Computed values

formula; space group; system; functional; remark; result
RbNiFeAs₂; I-4m2; -; LDA; -; mean density of states in a window of roughly ±0.2 eV centred on EF 0.529 states/eV per atom
L11 NiCu; R-3m; (10-10) face, 3.6 Å film; optB88-vdW; -; mean density of states in a window of roughly ±0.2 eV centred on EF 1.440 states/eV per atom
TiCoSi; Pnma; (001) face, 13.8 Å film; rev-vdW-DF2; -; mean density of states in a window of roughly ±0.2 eV centred on EF 1.060 states/eV per atom
In; -; (111) film, about 10 Å thick, with Sr for the outermost In; PBEsol+D3; doubtful; mean density of states in a window of roughly ±0.2 eV centred on EF 0.818 states/eV per atom
Fe₂NiNO; I4mm; -; PBE; -; "mean density of states in a window of roughly ±0.2 eV centred on EF 0.829 states/eV per atom; spin polarisation of the electronic states near the Fermi level -57.81 %; largest on-site spin moment 3.450 Bohr magnetons"
Pt₃Te₂; I4/mmm; -; PBE; -; mean density of states in a window of roughly ±0.2 eV centred on EF 0.406 states/eV per atom
B1 tantalum carbide; -; (110) face, 15.7 Å film; r²SCAN+rVV10; -; mean density of states in a window of roughly ±0.2 eV centred on EF 0.315 states/eV per atom
WC-type molybdenum phosphide; -; (11-20) face, 6.5 Å film; RPBE; -; mean density of states in a window of roughly ±0.2 eV centred on EF 0.758 states/eV per atom
MoReS₂Te₂; Cm; -; vdW-DF-cx; -; mean density of states in a window of roughly ±0.2 eV centred on EF 0.409 states/eV per atom
EuGe2-type calcium disilicide; -; (11-20) face, 5.8 Å film; PBE; -; mean density of states in a window of roughly ±0.2 eV centred on EF 0.494 states/eV per atom
ZrTiSe3Te; Pm; -; LDA; -; mean density of states in a window of roughly ±0.2 eV centred on EF 0.312 states/eV per atom
Zr₃CN; R-3; (0001) face, 15.8 Å film; PBE; -; mean density of states in a window of roughly ±0.2 eV centred on EF 0.675 states/eV per atom
iron rhodium (FeRh); -; (110)-oriented film, about 11 Å thick, with Zr for the outermost Fe; PBE; -; "mean density of states in a window of roughly ±0.2 eV centred on EF 1.040 states/eV per atom; spin polarisation of the electronic states near the Fermi level -40.14 %; largest on-site spin moment 3.117 Bohr magnetons"
Ta₂NbSi₆; C222; (001) face, 13.1 Å film; PBEsol; -; mean density of states in a window of roughly ±0.2 eV centred on EF 0.653 states/eV per atom
PaC2; I4/mmm; (001) surface, 15.2 Å film; LDA; -; mean density of states in a window of roughly ±0.2 eV centred on EF 0.998 states/eV per atom
LaCoSi; P4/nmm; -; r2SCAN; -; "mean density of states in a window of roughly ±0.2 eV centred on EF 0.461 states/eV per atom; spin polarisation of the electronic states near the Fermi level 17.67 %; largest on-site spin moment 0.622 Bohr magnetons"
Ni₃Zn₂Sn₂; C2/m; (001) face, 14.1 Å film; LDA; -; mean density of states in a window of roughly ±0.2 eV centred on EF 0.462 states/eV per atom
Ti₃CN₂; P-3m1; -; LDA; -; mean density of states in a window of roughly ±0.2 eV centred on EF 0.396 states/eV per atom
iron (Fe); Fm-3m; (001) face, 8.5 Å film; PBE; doubtful; mean density of states in a window of roughly ±0.2 eV centred on EF 2.245 states/eV per atom
CrB-type ZrNi; -; (001) face, 10.0 Å film; PBEsol; -; mean density of states in a window of roughly ±0.2 eV centred on EF 0.855 states/eV per atom
WGeSi; I4mm; (110) face, 11.6 Å film; revPBE; -; mean density of states in a window of roughly ±0.2 eV centred on EF 0.621 states/eV per atom
HfZrN; Pmn2₁; (100) face, 6.6 Å film; r²SCAN+SOC; -; mean density of states in a window of roughly ±0.2 eV centred on EF 0.795 states/eV per atom
YCuAsP; P4/nmm; (100) face, 3.8 Å film; r2SCAN; -; mean density of states in a window of roughly ±0.2 eV centred on EF 0.310 states/eV per atom
hcp scandium; -; (0001) face, 20.3 Å film; PBE; -; mean density of states in a window of roughly ±0.2 eV centred on EF 2.253 states/eV per atom
RuRhAl₂; P4/mmm; (110) face, 8.4 Å film; r2SCAN; -; mean density of states in a window of roughly ±0.2 eV centred on EF 0.485 states/eV per atom
CaLi₂; -; (10-10)-oriented film, about 11 Å thick, with Sr for the outermost Ca; PBEsol; -; mean density of states in a window of roughly ±0.2 eV centred on EF 0.782 states/eV per atom
PbSiGe₂; R3m; (11-20) face, 12.7 Å film; r²SCAN+SOC; -; mean density of states in a window of roughly ±0.2 eV centred on EF 0.251 states/eV per atom
ordered W₀.₅Mo₀.₅; Cmmm; (100) face, 9.4 Å film; PBEsol; -; mean density of states in a window of roughly ±0.2 eV centred on EF 0.979 states/eV per atom
Cu₄Zn; I4/m; (110) face, 8.2 Å film; RPBE; -; mean density of states in a window of roughly ±0.2 eV centred on EF 0.322 states/eV per atom
TiCu; P-6m2; (11-20) face, 7.9 Å film; PBEsol; -; mean density of states in a window of roughly ±0.2 eV centred on EF 1.183 states/eV per atom
Ag2NiSn; Pmn21; -; PBEsol; -; mean density of states in a window of roughly ±0.2 eV centred on EF 0.466 states/eV per atom
TaGe2; P6222; -; PBE; -; mean density of states in a window of roughly ±0.2 eV centred on EF 0.371 states/eV per atom